Simulation summary

compound; space group; case; theory; electron affinity (EA) [eV]
Cd2 S2 Te1 Zn1; No. 44; (100) facet, t_film = 8.3 Å; r2SCAN+D4; 3.86
Hg1 Sn1 Te4 Tl2; No. 121; (100) facet, t_film = 4.2 Å; HSE06; 4.27
Sn2 Sr1 Te3; No. 26; (110) facet, t_film = 12.1 Å; r2SCAN+rVV10; 3.36
HfZrS2Se2; -; sheet; HSE06; 4.85
CsO4Br; I41/amd; (001) surface, 18.5 Å film; BLYP; 3.40
I2 O1 Th1; No. 160; atomically thin sheet, 4L; r2SCAN+D3(BJ); 4.14
ordered In0.8Ga0.2P0.2Sb0.8; No. 8; (010) facet, t_film = 4.5 Å; GGA-PBEsol; 3.78
Cl1 Li1 O2; -; atomically thin sheet; HSE06; 0.72